With r2SCAN, we obtain for the (110) face of tetragonal Mo4NiC2 (I4/mmm, tetragonal) (non-spin-polarized) a surface energy γ of 1.81 J/m^2.